clean Mo(110) surface, surface Mo atom (bonded to H and 10 Mo, and to 2 C of the adsorbate; 0.1 Å above the adsorbate-free surface's top heavy atom) beside the adsorbed product of the step ZnEt2 → ZnEt* + Et*, at a coverage of 0.89/nm² / PBEsol ΔSCF on r2SCAN+rVV10 geometries (remark: its lab check passed, but had no case like this; the product may have lower forms) / E_B(Mo 3d5/2) (E_F = 0, calibrated to one experimental line) 227.85 eV / XPS chemical shift of Mo 3d5/2 from the substrate component -0.04 eV
α-cristobalite SiO2(101) surface with 4.9 single silanol groups per nm², Mo atom (in Cl2H2MoNO; bonded to O, N and 2 Cl, and to O of the surface) of the adsorbed product of the step O-MoOCl3* + NH3 → O-MoOCl2(NH2)* + HCl (earlier: MoOCl4 binds at O-H and loses Cl as HCl), at a coverage of 0.61/nm² / r2SCAN ΔSCF on r2SCAN+rVV10 geometries (remark: its lab check passed, but had no case like this; its calibration, in a metal, may not carry over; the product may have lower forms; less sure, as electrons probably drifted into a level that the hole pulls down; functionals disagree widely; less sure for a transition metal in a compound) / Mo 3d5/2 XPS peak position on a binding-energy scale zeroed at the adsorbate-free surface's vacuum level and calibrated with one measured line 238.85 eV